Simulation summary

r²SCAN on PBEsol geometries gives amorphous-phase Ti20Si80 (prepared by the melt-quenching technique) (remark: a learned potential made the glass) a rough Ti-derived fraction of the atom-projected DOS at the Fermi level of 64 % and a rough Si-derived fraction of the atom-projected DOS at the Fermi level of 36 %. r²SCAN+rVV10 gives pseudomorphic Fe on bare TiN(111), ending in Ti (1 monolayer) (remark: the slab's magnetism may be an artefact) a work function of 3.97 eV, a minimum interatomic distance between the first monolayer and substrate Ti of 2.56 Å, an average Bader charge of the first-layer atoms of -0.49 e, a size of the outermost atomic layer's Hirshfeld spin moment, per atom of 2.99 μ_B and a top-layer d-band center, ε_d − E_F of -1.22 eV.